Simulation summary

compound & space group & method & remark & result \\
\hline
NaPbTiBiO6 & F-43m, no. 216 & HSE06 & - & density 7.551 g cm⁻³; mean distance to the closest neighbouring atom 2.132 angstrom; cell length a 8.004 angstrom; ⟨dNN⟩ (Pb site, 12-fold coordination) 2.831 angstrom \\
CaMgGe2P4 & I-4, no. 82 & PBEsol & doubtful: it relaxed to a cell whose proportions differ from the given one's by over 8% & E_form -0.36 eV atom⁻¹ \\